| crystal | symmetry | case | method | remark | result |
|---|---|---|---|---|---|
| monoclinic ZrO2 | P21/c | As on O's site, on the O site with 3 Zr neighbours at a mean 2.09 Å, net spin 1 μB at charge +6 and 0 μB at charge +5, in a metastable form at charge +5 | DFT (r2SCAN) | it has rearranged away from the named sites; one charge is never the lowest (negative U); an unsure charge correction; the host also self-traps holes; such energies were too low in their lab check | E_opt (vertical), hole photoionization to the valence band from charge +6 1.80 eV |
| ferroelectric orthorhombic HfO2 | - | W-on-Hf substitution, spin state with total moment 3 μB for defect charge -1 and 2 μB for defect charge -2 | DFT (r2SCAN) | one charge is never the lowest (negative U); such energies were too low in their lab check | vertical optical ionization energy, electron to the conduction band, initial charge state -2 2.04 eV; vertical PL energy, valence band hole captured by the defect at q = -2 2.90 eV |
| HfZrO4 | Pc | S on O's site, on the O site with 2 Hf + 2 Zr neighbours at a mean 2.19 Å, net spin 1 μB at charge +5 and 0 μB at charge +4, in a metastable form at charge +4 | DD-r²SCAN | it has rearranged away from the named sites; one charge is never the lowest (negative U); an unsure charge correction; a lower structure may be missing; the host also self-traps holes; such values missed their lab check | E_opt (vertical), hole photoionization to the valence band from charge +5 3.76 eV |
| bixbyite In2O3 | Ia-3 | oxygen–indium divacancy, In site with O coordination number 6 and average bond distance 2.19 Å, supercell moment 2 μB for charge +3, 1 μB for charge +2 | HISS | the same atoms are lower as another defect; the host also self-traps holes; such values missed their lab check | E_opt (vertical), hole photoionization to the valence band from charge +3 2.12 eV |